Simulation summary

When monoclinic Cr1 Ga1 O8 V2 (C2/m, no. 12) is calculated with GGA-PBEsol, the V/N is 11 Å³/atom.
When tetragonal Cl2 Cs2 F4 S1 (I4/m, no. 87) is calculated with r²SCAN, the average electronic part of the relative permittivity is 2.434, the mean long-wavelength refractive index is 1.560 and the optical anisotropy Δn (n_e − n_o) is 0.209.